When FeCo2NiB4 [Amm2, no. 38] is calculated with DFT-PBEsol, the longest Fe bond length in the first coordination shell is 2.099 angstrom.